First-principles data

Crystal	Case	Method	Sphere-integrated magnetic moment on the N after 4.39 fs [μB]	Sphere-integrated magnetic moment on the N after 9.15 fs [μB]	Sphere-integrated magnetic moment on the N after 14.41 fs [μB]	Sphere-integrated magnetic moment on the N after 20.74 fs [μB]	Sphere-integrated magnetic moment on the N after 30.18 fs [μB]	Sphere-integrated magnetic moment on the N after 42.77 fs [μB]
initially bare cubic TaN(100), then modified (N replaced by O: 5.2 per nm²)	recoil ejection of N from the surface, T = 0 K, cell area A = 0.77 nm², E_recoil = 11.41 eV, outward and ⊥ surface, N bound to 4 substrate Ta atoms, height −2.38 Å relative to the topmost atom, single trajectory	r2SCAN molecular dynamics	0.00	0.01	0.02	0.85	1.45	1.67